Computed values

## tetragonal Bi2S2SnTe2 (I-4m2, tetragonal)
HSE06 results
calculated energy gap: 0.00 eV

## C15 Au2Na
r2SCAN results
remark: without LO-TO splitting
ω_max(Γ): 207 1/cm

## monoclinic Al2Ga3InP6 (Pm, monoclinic)
PBE results
remark: doubtful
direction-averaged hole mass mh (harmonic mean): 0.406 mₑ

## rhombohedral NiRuSi4 (R-3m, rhombohedral)
LDA results
DOS near EF (about ±0.2 eV): 0.342 states/eV per atom

## trigonal Al2BiLaO6 (P-3m1, trigonal)
PBE results
formation energy per atom: -2.51 eV per atom

## tetragonal O6PbSrTi2 (P4/mmm, tetragonal), P4/mmm order with 67% unlike pairs
PET-MAD-S 1.6+D3(BJ) (machine-learned potential) results
remark: doubtful: the cell's symmetry or starting geometry may have kept it from a lower structure
mean atomic volume: 11.9 Å^3/atom

## rhombohedral CoO2Zn (R-3m, rhombohedral), started as R-3m
rigid-ion Morse (force field) results
remark: not the ground state
mean atomic volume: 9.3 Å^3/atom

## trigonal Co2Cu (P-3m1, trigonal)
PBE results
isotropic aggregate VP: 5.663 km s⁻¹
transverse acoustic velocity vT in polycrystalline form: 3.030 km s⁻¹
elastic Debye temperature θD: 449.6 K